Computed values

Cr3FeAl2 (#99)
functional: r²SCAN
bulk elastic modulus: 123 GPa

KFe(HPO3)2 (#186)
functional: r²SCAN+U
mean Fe spin magnetic moment including the spin polarization it induces: 5 Bohr magnetons

CrVS4 (#5)
functional: r²SCAN+rVV10
E_VBM − E_VBM(opposite spin): 0.16 eV
absolute difference between majority- and minority-spin CBM energies: 0.04 eV

Rb3TeSe (#174)
functional: r²SCAN+rVV10
me* (DOS): 3.1 mₑ
300 K effective density of conduction-band states NC: 1.4e+20 cm⁻³
energy separation between the two lowest conduction bands: 2.27 eV
effective hole mass: 2.1 mₑ
valence-band density-of-states effective mass: 7.1 mₑ
NV (300 K): 4.7e+20 cm⁻³

ZrNb3(PO4)6 (#146)
functional: r²SCAN
NN P–O separation: 1.51 Å
NN Nb–O separation: 1.95 Å
NN Zr–O separation: 2.06 Å

Sr2Pt6SiAs (#166)
functional: r²SCAN
density of states at the Fermi level: 0.34 per eV per atom

V2Pd4Cu3 (#12)
functional: r²SCAN
3d-projected electron count per V site in the occupied bands: 3.8
mean energy of the filled vanadium 3d states measured from the Fermi level: -1.89 eV
4d-projected electron count per Pd site in the occupied bands: 9.3
mean energy of the filled palladium 4d states measured from the Fermi level: -3.49 eV
3d-projected electron count per Cu site in the occupied bands: 9.7
mean energy of the filled copper 3d states measured from the Fermi level: -2.84 eV

Sr2AuZn3Sn4 (#115)
functional: r²SCAN
5p-projected electron count per Sn site in the occupied bands: 3.6
mean energy of the filled tin 5p states measured from the Fermi level: -2.76 eV

Mg3In2Bi (P4/mmm)
functional: r²SCAN
CIELAB lightness L*: 90
CIELAB red-green coordinate a*: -3
CIELAB yellow-blue coordinate b*: -3
C*: 4

Cs2K3CuSb2 (#166)
functional: HSE
calculated bandgap energy: 1.7 eV

FeAu2 (#12)
functional: r²SCAN
average Bader charge of Fe: 0.63 e
average Bader charge of Au: -0.32 e

Lu(HSeO3)(SeO3)·2H2O (#19)
functional: r²SCAN+rVV10
hole eff. mass (b direction): 3.3 mₑ
hole mass along the a-axis: 5.7 mₑ
c-axis hole mass mh,c: 40 mₑ

In3TeCl7 (#8)
functional: r²SCAN + SOC
SOC-corrected r2SCAN band gap: 2.46 eV

ScTaRu2 (#123)
functional: r²SCAN
average Bader charge of Sc: 1.53 e
average Bader charge of Ta: 1.31 e
average Bader charge of Ru: -1.42 e

YSc3Ir4 (P4/mmm)
functional: r²SCAN
400–700 nm absorption cross section per volume of a sphere in water in the small-particle limit: 23 μm²/μm³
700–1350 nm absorption cross section per volume of a sphere in water in the small-particle limit: 3.7 μm²/μm³

La6CuSe5 (#12)
functional: r²SCAN+rVV10
unscreened Drude plasma frequency ħω_p: 2.13 eV
smallest principal Drude plasma energy ħω_p: 1.91 eV
first (lowest) plasmon energy: 11.53 eV
plasmonic figure of merit −ε′/ε″ at 633 nm: 0.60
solar absorptance at zero transmittance: 51 %
T_lum (film thickness 10 nm): 75 %